Cl solute at the (11-24)[1-100] symmetrical tilt grain boundary in hcp Ru, areal solute density 1/0.65 nm⁻² / r2SCAN meta-GGA (remark: only its sign was checked against measurements; the host has moments that may be an artifact) / free-surface minus interface segregation energy per solute atom (Rice-Wang, negative = embrittling), with the most stable site on either fracture surface -4.82 eV / ΔW_sep (solute at its lowest-energy fracture-surface site) -1.20 J m⁻²
TiN(111), with a full layer of NH in the places of the next N, C atom (in C2H6In; bonded to 3 H and In; one of 2 alike) of the adsorbed product of the step N-H* + InMe3 → N-InMe2* + CH4, coverage 1.08 per nm² / RPBE ΔSCF on r²SCAN+rVV10 geometries (remark: its lab check passed, but had no case like this; an idealized termination; the product may have lower forms; the hole is probably overscreened in this small cell) / C 1s BE (vs. EF, one-point calibration to experiment) 284.50 eV
interstitial Cl in amorphous In-Ga-Zn oxide (In:Ga:Zn = 2:2:1), mean over sites / r²SCAN + transition-state theory (remark: a learned potential made the glass; not checked against measurements; a lower hop is often missed; one hop doesn't show how mobile it is) / log10 ν for the lowest-barrier Cl move to another site, ν in s⁻¹, q = -1, at 100 °C -6.4 / log10 ν for the lowest-barrier Cl move to another site, ν in s⁻¹, q = -1, at 250 °C -1.0 / log10 ν for the lowest-barrier Cl move to another site, ν in s⁻¹, q = -1, at 400 °C 2.0
the aqueous cleavage of the Si-Ge bond of SiF3-Ge(GeH3)3 (a cluster model of SiGe) by OH⁻, 3 further explicit waters, etchant at 1 mol/L, associative path / r²SCAN-D4/SMD//B3LYP-D4 (remark: this method missed its lab check) / Gibbs energy of I4 with respect to the separated reactants at 25 °C, broken-bond species with a new group on the centre -59.5 kJ/mol / Gibbs free energy of the product complex relative to the separated reactants at 25 °C -143.7 kJ/mol
α-alumina, Cu_i–Ca_Al center, charge +1, spin 1/2, about C1 symmetry, nucleus: O with 1 Cu at 1.91 Å and 4 Al at 1.91 to 2.10 Å, 1.91 Å from the atom with the most spin / PBEsol on HSE06 geometries / isotropic ¹⁷O HFCC -32.1 MHz / anisotropic ¹⁷O hyperfine coupling constant b (A∥ = a + 2b) -17.8 MHz / ¹⁷O nuclear quadrupole coupling e²Qq/h 2.59 MHz / atomic spin population (Voronoi partitioning) 0.102 electrons
amorphous Ga-Zn oxide (Ga:Zn = 1:2), O atom (bonded to 1 Ga and 2 Zn; 3.40 Å from the defect) at interstitial H (charge +1; as a hydroxyl; nearest metals Ga at 2.5 Å, Zn at 2.5 Å, Zn at 2.8 Å, Ga at 3.0 Å and Zn at 3.3 Å) / r2SCAN meta-GGA (remark: such values missed their lab check; a learned potential made the glass; includes a lasting rearrangement of the glass) / oxygen-17 quadrupolar coupling C_Q 5.09 MHz / electric field gradient asymmetry parameter 0.70
Si2Cl6 adsorbed on Si-terminated NbSi2(10-12) precovered with 6.5 CH3 per nm², 1.53 nm² cell / rev-vdW-DF2 (remark: the surface itself rearranges; may include a further rebuilding of the surface) / Bader net charge Q_ads -0.01 e / work function change upon adsorption, ΔΦ 0.00 eV / highest harmonic vibrational frequency of the adsorbate 589 cm^-1
GaAs (gallium arsenide), Be_Ga–As_Ga center, charge 0, spin 1/2, about Cs symmetry, nucleus: Ga with 4 As at 2.45 to 2.46 Å, 10.14 Å from the atom with the most spin / r²SCAN on HSE06 geometries (remark: the isotropic part lacks core polarization; in a test radical the isotropic part was over 25% off the all-electron value) / gallium-69 contact hyperfine constant 65.6 MHz / Ga-69 dipolar hyperfine constant A_dip (A∥ = A_iso + 2A_dip) 2.23 MHz
O dangling bond (backed by one Si) with added CH3 near the interface of SiO2 on Si0.75Ge0.25(001) strained to Si, 5.4 Å into the a-SiO2 from interface 1 / HSE06 hybrid DFT (remark: one site in one model; shallow levels aren't counted; a lower structure may be missing) / thermodynamically stable charge state for all Fermi levels in the Si0.75Ge0.25 gap 0.00 e
In-Ga-Zn oxide (amorphous, 3:1:1 metal atomic ratio), H atom (neighbours Zn at 1.75 Å (which has 3 O), In at 1.85 Å (3 O); nearest O at 2.27 and 2.63 Å) at an O vacancy with one H 2.2 Å away (charge 0; as H on metal; the missing O was bonded to 2 In and 1 Ga; the metals nearest to the vacant site are In at 1.7 Å, Ga at 1.9 Å, In at 2.9 Å, Zn at 3.2 Å and In at 3.4 Å) / LAK on r²SCAN geometries (remark: a learned potential made the glass; it may ionize in a larger cell; this form is never the stable one in HSE06) / s-projected atomic spin population (PAW sphere) 0.061 electrons
2H-stacked MoSe2 (P63/mmc) in which rhenium substitutes for 4.17% of the molybdenum atoms (impurity density 6.7×10²⁰ cm⁻³), non-SOC calculation, bulk layered phase, ordered array of charge-neutral dopants, undoped lattice constants from r2SCAN+rVV10 / LAK on r²SCAN+rVV10 geometries (remark: the same calculation in HSE06 missed its lab check) / calculated doped-minus-undoped band gap difference using the host-like band edges -0.004 eV
interstitial O near the interface of amorphous ZrO2 on amorphous Al2O3, 5.3 Å into the amorphous ZrO2 from interface 1, bonded to 3 Zr at charge +2, bonded to 3 Zr at charge -2 / HSE06 hybrid DFT (remark: one site in one model; shallow levels aren't counted; the defect moves or rebonds away from this site; its depth differs with its charge) / q(EF = E_VBM), a-ZrO2 2 e / stable charge state with the Fermi level at the conduction band minimum of a-ZrO2 -2 e